sapphire (aluminum oxide), iron interstitial, charge 0, spin 1, about S6 symmetry, nucleus: Al with 6 O at 1.84 to 1.98 Å, 3.68 Å from the atom with the most spin, mean of 6 alike by r²SCAN on HSE06 geometries (remark: the isotropic part lacks core polarization) => ²⁷Al isotropic hyperfine coupling constant 2.33 MHz, ²⁷Al dipolar hyperfine coupling b (A$_∥$ = a$_{iso}$ + 2b) 0.45 MHz
wurtzite AlN (P63mc), C on N's site, charge +2, spin 1/2, about Cs symmetry, nucleus: Al with 3 N at 1.85 to 1.88 Å and 1 C at 1.95 Å, 1.95 Å from the atom with the most spin by PBEsol on HSE06 geometries (remark: this charge is never the stable one; the ground state is unsure; the isotropic part lacks core polarization) => ²⁷Al isotropic hyperfine coupling constant -17.2 MHz, ²⁷Al dipolar hyperfine coupling b (A$_∥$ = a$_{iso}$ + 2b) -0.38 MHz